DFT results

| Crystal | Space group | Functional | Remark | top zone-centre optical mode [cm-1] |
|---|---|---|---|---|
| intermetallic Sc2OsAu | No. 123 | DFT-PBEsol | without LO-TO splitting | 314 |
| intermetallic TiTaRh5Pt | No. 25 | PET-OMat-S (machine-learned potential) | without LO-TO splitting | 228 |